Calculations on WNbVCrC3 [Pm] with HSE (remark: doubtful: the cells may be in different spin or electronic states, so their differences needn't come from the stated change) yield an energy of mixing from WNbV2C3 and WNbCr2C3 in the R3m structure of 97.76 meV/atom.